crystal & space group & system & theory & remark & result \\
\hline
Sr2Ir2Sn(1 0 0) surface & C2/c & film thickness 9.9 Å & DFT-PBEsol & - & electronic density of states near the Fermi level (within about 0.2 eV) 0.827 states/eV per atom \\
3R-LaCuO2 & - & Pd_{Cu} defect, 1/8 substitution & HSE12 & - & net spin magnetisation per cell 1 Bohr magnetons; largest on-site spin moment 0.715 Bohr magnetons \\
Ni8Cu(1 1 0) surface & I4/mmm & film thickness 15.6 Å & DFT (r2SCAN) & - & electronic density of states near the Fermi level (within about 0.2 eV) 1.241 states/eV per atom; DOS spin polarization near E_F -75.76 %; largest on-site spin moment 0.848 Bohr magnetons \\
VCr3 & P4/mmm & Cr_{V}^× defect, 32-atom cell, Cr-rich growth conditions & r2SCAN+rVV10 & - & formation energy E_f 0.88 eV \\
WMo2SnS8 & P-6m2 & Se_{S} defect (site 1 of 4), 1/24 substitution & HSE06+D3(BJ) & - & calculated largest energy gap near the Fermi level 0.480 eV; calculated HOMO-LUMO gap 0.480 eV \\
CaPt6B2 & P6/mmm & (10-11) surface, 14.4 Å film & DFT (r2SCAN) & - & electronic density of states near the Fermi level (within about 0.2 eV) 0.377 states/eV per atom \\
Ga3Al4N7 & Cm & - & DSH & - & calculated largest energy gap near the Fermi level 4.966 eV; calculated HOMO-LUMO gap 4.966 eV \\
BaSrLa2F10 & I4/mmm & - & DFT-PBEsol & - & direction-averaged hole mass m_h (harmonic mean) 2.615 m₀ \\
Ta2Si & I4/mcm & Pb_{Ta} defect, 1/16 substitution & MS-PBEl & doubtful: it includes the strain energy of another functional's geometry & energy of substitution 3.62 eV \\
RuSn8 & P-62m & - & r2SCAN+SOC & - & formation enthalpy 0.09 eV per atom \\
Ga3NPSb & Cm & (010) surface, 3.7 Å film & DFT-PBEsol & - & CBM depth below vacuum 3.73 eV \\
ZrPtSe4 & C2/m & I_{Se} defect (next to 3 Pt), 1/24 substitution & rVV10 & - & energy of substitution 0.27 eV \\
CsTl2NbSe4 & I-42m & - & hybrid DFT (HSE06) & - & calculated band-gap energy 3.00 eV \\
V5O12 & P1 & Ti_{V} defect (site 5 of 5), 10% Ti substitution & r2SCAN+D3(BJ)-ATM & - & net spin magnetisation per cell 1 Bohr magnetons; largest on-site spin moment 0.619 Bohr magnetons \\
PdZn3(1 0 0) surface & I4/mmm & film thickness 5.7 Å & hybrid DFT (HSE06) & doubtful: it includes the strain energy of another functional's geometry & E_surf 1.16 J m⁻² \\
Ni2Cu3Ag3Al2 & Pm & - & MS-B86bl & - & electronic density of states near the Fermi level (within about 0.4 eV) 0.561 states/eV per atom; DOS spin polarization near E_F -25.93 %; largest on-site spin moment 0.429 Bohr magnetons \\